amorphous In-Ga-Zn-O (In:Ga:Zn = 4:2:3), Ga atom (bonded to 5 O; 3.57 Å from the defect) at an O vacancy (charge 0; the missing O was bonded to 1 In, 1 Ga and 1 Zn; nearest metals Ga at 1.7 Å, Zn at 1.9 Å, In at 2.4 Å, Zn at 3.0 Å and Zn at 3.5 Å)
functional: HSE06 on r2SCAN geometries
remark: such values missed their lab check; a learned potential made the glass
⁷¹Ga quadrupolar coupling constant C_Q: 19.4 MHz

monoclinic zirconia [P2₁/c], complex formed by zirconium-site niobium and zirconium-site scandium (Nb_Zr–Sc_Zr), charge -1, spin 1/2, about C1 symmetry, nucleus: O with 1 Nb at 2.04 Å and 2 Zr at 2.05 to 2.18 Å, 2.04 Å from the atom with the most spin
functional: DD-PBE0 on HSE06 geometries
isotropic hyperfine interaction with the oxygen-17 nucleus: 2.20 MHz
anisotropic part b of the ¹⁷O hyperfine interaction (A∥ = a_iso + 2b): -3.16 MHz
¹⁷O CQ: -1.33 MHz
spin-up minus spin-down electron count in the atom's Voronoi cell: 0.027 electrons

dissociation of adsorbed HCOOH into HCOO* and H* on Ru(0001) bearing 1.3 hexafluoroacetylacetonate per nm², 1.59 nm² cell, hfac: hexafluoroacetylacetonate
functional: optB88-vdW//rev-vdW-DF2
remark: the same calculation in rev-vdW-DF2 missed its lab check on clean surfaces' barriers; an adsorbed state may be short-lived
intrinsic activation energy of the surface step, from the adsorbed reactant: 0.58 eV

VO(OH)₂–OVO(OH)₂ + H2O (aqueous V–O cleavage, V₂O₅ cluster model), hydrolyzed in pure water, 3 more waters included explicitly
functional: LC-ωPBE-D3(BJ)/SMD//B3LYP-D4
remark: this method missed its lab check; the metal has fewer neighbors than in many solids, so may react far more easily than its film; the metal may hold too few waters; ωB97M-V's barriers on metals are below measured ones; forms with a further bridge, which can be much lower, were left out
Δ‡G at 25 °C (greatest increase from the reactants or any preceding local minimum): 46.1 kJ/mol
log10 of the reaction rate per bond in 1/s from the Eyring equation for pure water at 25 °C: 4.7

tetragonal MoSi₂(110) surface (Mo/Si-terminated) containing one Br-on-Mo point defect 2.3 Å deep, Br displaced from the lattice site after relaxation
functional: r2SCAN+rVV10 on rescaled rev-vdW-DF2 geometries
remark: the same calculation in rev-vdW-DF2 missed its lab check on pure metals; a host atom moved far off its site; metastable, as a structure with a displaced host atom lies over 1 eV lower
Br_Mo defect formation energy with chemical potentials fixed by gas-phase HBr minus ½ H₂ for Br and the elemental solid for Mo: 5.96 eV
E_seg (vs. equivalent site 4.6 Å deep, negative when this site is preferred): -2.22 eV

gaseous Si(CH2SiMe3)Cl3, name: trichloro(trimethylsilylmethyl)silane
functional: CCSD(T)//ωB97X-D3(BJ)
remark: not checked against measurements
vertical ionisation energy (VIE): 10.63 eV
AIE: 9.56 eV

Ge(111), with one H on each top Ge atom, etch step (*Ge)SiHCl2 + H(g) → *Ge• + SiH2Cl2(g) (H• breaking the last Si-Ge back bond, from the Si side), 1.25 nm² cell
functional: r2SCAN+rVV10
remark: its electronic state is in doubt; the saddle covers only a later part of the step
Si-H separation at the saddle point (bond formed in the reaction): 1.48 Å
Si-Ge separation at the saddle point (bond broken in the reaction): 2.59 Å
lower bound on the imaginary frequency of the first-order saddle point: 84 cm⁻¹

the aqueous oxidation of the Ge-Si bond of GeH2-Si on an edge of a ten-atom cage cut from silicon and capped with H, as on a (100) face, with Si elsewhere (a cluster model of SiGe) by H2O2, 3 further explicit waters, etchant at 1 mol/L, multistep oxidation
functional: ωB97M-V/C-PCM//B3LYP-D4
remark: this method missed its lab check; in ωB97M-V/SMD it lies below a neighboring minimum, so is no barrier from that side
Gibbs activation energy ΔG‡ of TS1 measured from the separate reactants (2 H transfers with formation of the Si-O bond, 25 °C): 105.9 kJ/mol